Computed values

r2SCAN gives MoTaTe4 (Pmn21) a bulk modulus B of 37 GPa.
r2SCAN+rVV10 gives Ag3Cd (I4/mmm) a bulk modulus B of 105 GPa.
r2SCAN+U gives Fe7Ti3O15 (Cc) a bulk modulus B of 194 GPa.
PBEsol predicts that CuOY3 (Cmcm) has a bulk modulus B of 86 GPa.
r2SCAN+rVV10 predicts that Sn2Te2Se (Pnma) has a bulk modulus B of 27 GPa.
r2SCAN gives AsBaPbPd2 (I4/mmm) a bulk modulus B of 76 GPa.
r2SCAN+U predicts that CrKO2 (P63/mmc) has a bulk modulus B of 128 GPa.
r2SCAN predicts that Mg2SSe (I-42d) has a bulk modulus B of 55 GPa.
r2SCAN predicts that Fe3NiSi (P213) has a bulk modulus B of 186 GPa.
r2SCAN gives Bi6La4Rh7 (Im-3m) a bulk modulus B of 104 GPa.
r2SCAN+rVV10 gives MnPaSi2 (Cmcm) a bulk modulus B of 120 GPa.
r2SCAN predicts that AuCdCsS2 (Cmme) has a bulk modulus B of 22 GPa.
r2SCAN+rVV10 gives OsRhSc2 (Fm-3m) a bulk modulus B of 168 GPa.
r2SCAN predicts that InO2Sc3 (Pmmn) has a bulk modulus B of 80 GPa.
r2SCAN gives Au2GaInO4 (P-3m1) a bulk modulus B of 155 GPa.
r2SCAN predicts that N2Ti3 (C2/m) has a bulk modulus B of 211 GPa.